Calculations on ordered Mg0.5Cd0.5I2 (space group I-4) (temperature: 300) with PET-OMat, anharmonic (SCPH), on a structure that the potential relaxed and DFT didn't yield an anharmonicity score at 300 K for classical nuclei from SCPH with an ML potential of 0.35.